Formula  Space group  System  Theory  Remark  Result
hexagonal SrPt2Hg3  P6/mmm  under +3.38% shear between [0001] and [11-20]  PBEsol  -  DOS near EF (about ±0.2 eV) 0.408 states/eV per atom; ΔE vs. the undeformed cell 2.938 meV atom⁻¹; shear component of the stress tensor 1.252 GPa
orthorhombic Ca2Pd2Cd  Immm  -  HSE06  -  DOS near EF (about ±0.2 eV) 0.350 states/eV per atom
tetragonal Ti3TaIn2  P4/mmm  5 GPa  PBEsol  -  DOS near EF (about ±0.2 eV) 0.682 states/eV per atom
rhombohedral TaNb2Au6  R-3m  8 GPa  PBEsol  -  DOS near EF (about ±0.2 eV) 0.283 states/eV per atom
rhombohedral Hg3Sn2Se4Te  R3m  -  vdW-DF3-opt2  doubtful  DOS near EF (about ±0.2 eV) 0.373 states/eV per atom
tetragonal MnRh2Al3  P4/mmm  at the lattice parameters of MnCo2Al3  LDA  -  DOS near EF (about ±0.2 eV) 0.487 states/eV per atom; near-EF spin polarization -63.06 %; largest atomic spin magnetic moment 1.372 μ_B
orthorhombic MnCo  Pmma  2 GPa  r²SCAN  -  DOS near EF (about ±0.2 eV) 0.819 states/eV per atom; ⟨vF⟩ 3.158 10⁵ m/s
tetragonal TaIrAuNi  I-4m2  -  r²SCAN  -  DOS near EF (about ±0.2 eV) 0.423 states/eV per atom; ⟨vF⟩ 4.754 10⁵ m/s